CH3C(C)CH2 adsorbed on Al/Ni-terminated NiAl(110) | r2SCAN+rVV10//rev-vdW-DF2 (remark: the same calculation in rev-vdW-DF2 missed its lab check) | formation energy (against CH4(g) and H2(g)): 4.63 eV
interstitial F in amorphous In-Ga-Zn oxide (In:Ga:Zn = 3:1:1), at a site where it rests at charge -1 as a fluoride ion, with F bonded to In at 2.17 Å, Ga at 2.18 Å, In at 2.21 Å, Fermi level at the conduction band minimum, against ½F2 | HISS (remark: a learned potential made the glass; not checked against measurements; one site in one model) | formation energy (charge -1): -3.33 eV
Mo((CH3)3CN)2(CH3NCH2)(N(CH3)2) adsorbed on Si-terminated tetragonal MoSi2(112) | r2SCAN+rVV10//rev-vdW-DF2 (remark: the same calculation in rev-vdW-DF2 missed its lab check) | formation energy (against Mo(s), CH4(g), NH3(g) and H2(g)): 9.12 eV
F interstitial in low-density amorphous InGaZnO4 (5.24 g/cm³), fluoride site at q = -1, bond lengths F–Ga 1.85 Å and F–Zn 2.17 Å, EF at the CBM, referenced to ½F2 | HSE (remark: a learned potential made the glass; not checked against measurements; one site in one model) | formation energy (charge -1): -3.59 eV
Ru(tmm)(CO)2 adsorbed on Ru(0001), tmm: trimethylenemethane | r2SCAN+rVV10//rev-vdW-DF2 (remark: the same calculation in rev-vdW-DF2 missed its lab check) | formation energy (against Ru(s), CH4(g), H2O(g) and H2(g)): 5.90 eV
one F atom replacing one O atom in amorphous In-Zn oxide (In:Zn atomic ratio 1:1), O site whose first shell was Zn (1.93, 1.95, 2.18 Å) and In (2.05 Å), electron chemical potential at the CBM, atomic chemical potentials set by ½F2 and ½O2 | HISS (remark: a learned potential made the glass; not checked against measurements; one site in one model; includes a lasting rearrangement of the glass) | formation energy (charge -1): 3.35 eV
Nb(CH2)(CH3) surface species on a NbSi2(10-12) slab with silicon termination | optB88-vdW//rev-vdW-DF2 (remark: the same calculation in rev-vdW-DF2 missed its lab check) | formation energy (against Nb(s), CH4(g) and H2(g)): 0.86 eV
SiCl2I adsorbed on Ni-terminated δ-Ni2Si(100) (axes b < a < c) | RPBE//rev-vdW-DF2 (remark: the same calculation in rev-vdW-DF2 missed its lab check; a bond is so stretched that an adsorbate may be little more than its pieces; some starts fell apart, so it may be short-lived) | formation energy (against HCl(g), SiH4(g), HI(g) and H2(g)): -3.10 eV
cyclic adsorbate cyclo[CCCH2CHCCCH2CH] on an Ir(111) slab | r2SCAN+rVV10//rev-vdW-DF2 (remark: the same calculation in rev-vdW-DF2 missed its lab check) | formation energy (against CH4(g) and H2(g)): 8.32 eV
adsorbed SiH2OC(CH3)(CHC(CH3)(O)) on Rh(211) | r2SCAN+rVV10//rev-vdW-DF2 (remark: the same calculation in rev-vdW-DF2 missed its lab check; some starts fell apart, so it may be short-lived; the slab's lower magnetic state isn't used) | formation energy (against CH4(g), H2O(g), SiH4(g) and H2(g)): 1.45 eV
Al(N(CH3)3) adsorbed on Mo(110) | r2SCAN+rVV10//rev-vdW-DF2 (remark: the same calculation in rev-vdW-DF2 missed its lab check) | formation energy (against Al(s), CH4(g), NH3(g) and H2(g)): 0.80 eV
fluorine substituting for oxygen in amorphous indium gallium zinc oxide (In:Ga:Zn = 2:1:1), in place of an O atom that was bonded to Ga at 1.86 and 1.90 Å and In at 2.05 Å, Fermi level at the bottom of the conduction band, with 1/2 F2 and 1/2 O2 as references | HSE06 (relaxed in HSE06) (remark: a learned potential made the glass; not checked against measurements; one site in one model; includes a lasting rearrangement of the glass) | formation energy (charge -1): -0.52 eV
N on O's site in amorphous Ga-Zn oxide (Ga:Zn = 1:2), at an O site originally bonded to Ga at 1.92 Å, Zn at 1.96 Å, Zn at 1.99 Å, Zn at 2.09 Å, Fermi level at the conduction band minimum, against ½N2 and ½O2 | HSE (remark: a learned potential made the glass; not checked against measurements, and a related check on crystals missed; a single hole may be bound too weakly; one site in one model) | formation energy (charge 0): 4.64 eV
CHCHCHCHCCH adsorbed on N/Ti-terminated TiN(100) | rev-vdW-DF2 (remark: this method missed its lab check) | formation energy (against CH4(g) and H2(g)): 8.65 eV
MoO(HCl)(NH2)Cl2 adsorbed on the Mo/N-terminated (001) surface of β-Mo2N | rev-vdW-DF2 (remark: this method missed its lab check) | formation energy (against Mo(s), HCl(g), NH3(g), H2O(g) and H2(g)): -6.20 eV
atomic H adsorbed on Si-terminated CoSi2(111) precovered with 1.3 Co(Cp) per nm², slab cell with a surface area of 1.49 nm² | RPBE//rev-vdW-DF2 (remark: the same calculation in rev-vdW-DF2 missed its lab check on clean surfaces) | formation energy (against H2(g)): -0.18 eV
an O vacancy near the interface of amorphous Al2O3 on amorphous InGaZn4O7, 0.2 Å into the amorphous Al2O3 from interface 1, at a site bonded to 1 Al + 1 Ga + 2 Zn, Fermi level at the VBM of amorphous InGaZn4O7, against O2 molecules | HISS (remark: one site in one model; not converged with the cell's size; not checked against measurements) | formation energy (charge 0): 5.30 eV
one F atom replacing one O atom in amorphous Ga-Zn oxide (Ga:Zn atomic ratio 1:5), on O site, pre-defect bond distances 1.82 Å to Ga and 1.94/2.07/2.11 Å to Zn, EC − EF = 0, w.r.t. ½F2 and ½O2 | HISS (remark: a learned potential made the glass; not checked against measurements; one site in one model) | formation energy (charge +1): -0.23 eV
interstitial H near the Si4O5N2/Si(001) interface, 0.4 Å into the Si from interface 2, bonded to 1 Si at charge +1, bonded to 1 Si at charge -1, Fermi level at the VBM of Si, against H2 molecules | HSE (remark: one site in one model; not checked against measurements) | formation energy (charge +1): 0.05 eV | formation energy (charge 0): 0.94 eV | formation energy (charge -1): 1.96 eV
Al(CH3)2Cl2/RhAl(110) with mixed Al/Rh termination | r2SCAN+rVV10//rev-vdW-DF2 (remark: the same calculation in rev-vdW-DF2 missed its lab check) | formation energy (against Al(s), CH4(g), HCl(g) and H2(g)): -2.53 eV
CHC adsorbate on the CoSi(100) slab with mixed Co–Si termination and a pre-existing adlayer of 9.4 SiCl units per nm², slab cell with a surface area of 1.17 nm² | r2SCAN+rVV10//rev-vdW-DF2 (remark: the same calculation in rev-vdW-DF2 missed its lab check on clean surfaces; the layer rearranges into a higher form than its reference, and a lower one may exist; the slab's lower magnetic state isn't used) | formation energy (against CH4(g) and H2(g)): 5.38 eV | change in adsorption energy from the clean surface (positive if weaker): 1.87 eV
nickel monosilicide (#62), neutral missing silicon atom | optB86b-vdW on r2SCAN geometries (remark: not checked against measurements) | formation energy (against bulk Si): 1.74 eV
one added water molecule (whole or as two hydroxyls) in amorphous In-Ga oxide (In:Ga = 2:1), at a site beside a void where it rests at charge 0 as two hydroxyls, with O bonded to Ga at 1.91 Å, In at 2.25 Å, and O bonded to In at 2.09 Å, In at 2.13 Å, Fermi level at the conduction band minimum, against water vapour | HISS (remark: a learned potential made the glass; not checked against measurements, and a related check on crystals missed; without dispersion; one site in one model) | formation energy (charge 0): -1.09 eV
CH3CCHCCH2 on the Sc/Si-terminated ScSi(010) surface (c < a < b setting) | RPBE//rev-vdW-DF2 (remark: the same calculation in rev-vdW-DF2 missed its lab check) | formation energy (against CH4(g) and H2(g)): 6.57 eV
one N atom replacing one O atom in amorphous Ga-Zn oxide (Ga:Zn atomic ratio 2:1), at an O site with original Ga–O bond lengths of 1.85, 1.90 and 1.90 Å, EF at the CBM, referenced to ½N2 and ½O2 | HISS (remark: a learned potential made the glass; not checked against measurements, and a related check on crystals missed; a single hole may be bound too weakly; one site in one model) | formation energy (charge 0): 4.55 eV
one N atom replacing one O atom in amorphous In-Ga oxide (In:Ga atomic ratio 3:1), in place of an O atom that was bonded to Ga at 1.93 and 1.93 Å and In at 2.13 Å, Fermi level at the bottom of the conduction band, with 1/2 N2 and 1/2 O2 as references | DD-PBE0 (remark: a learned potential made the glass; not checked against measurements, and a related check on crystals missed; one site in one model) | formation energy (charge +1): 4.93 eV | formation energy (charge -1): 3.57 eV
HCO/HfN(100) with mixed Hf/N termination | optB88-vdW//rev-vdW-DF2 (remark: the same calculation in rev-vdW-DF2 missed its lab check; the program warned about an electronic state) | formation energy (against CH4(g), H2O(g) and H2(g)): 0.68 eV
Ta(NH3)I3 adsorbed on N-terminated ε-TaN(10-11) | rev-vdW-DF2 (remark: this method missed its lab check; some starts fell apart, so it may be short-lived) | formation energy (against Ta(s), HI(g), NH3(g) and H2(g)): -7.30 eV
SiHF adsorbed on Si-terminated TaSi2(10-12) | rev-vdW-DF2 (remark: this method missed its lab check; the surface itself rearranges) | formation energy (against HF(g), SiH4(g) and H2(g)): -1.96 eV
one added water molecule (whole or as two hydroxyls) in amorphous In-Ga-Zn oxide (In:Ga:Zn = 2:1:2), at a site beside a void where it rests at charge 0 as two hydroxyls, with O bonded to Zn at 2.09 Å, In at 2.25 Å, In at 2.29 Å, and O bonded to Zn at 1.95 Å, In at 2.30 Å, Fermi level at the conduction band minimum, against water vapour | DD-PBE0 (remark: a learned potential made the glass; not checked against measurements, and a related check on crystals missed; without dispersion; one site in one model) | formation energy (charge 0): -1.16 eV
CH3C(CH3)N surface species on an Al3Ta(110) slab with aluminum termination | rev-vdW-DF2 (remark: this method missed its lab check) | formation energy (against CH4(g), NH3(g) and H2(g)): 1.63 eV
near-interfacial V_O in an amorphous Al2O3/InGaZnO4 bilayer, both layers amorphous, mixed Al/Ga coordination (2 Al, 1 Ga), 1.2 Å inside a-Al2O3 from interface 1, EF at the top of the a-InGaZnO4 valence band, μ set by molecular O2 | r²SCAN (remark: one site in one model; includes a wider rearrangement of the stack; not converged with the cell's size; not checked against measurements) | formation energy (charge +1): 3.21 eV | formation energy (charge 0): 4.72 eV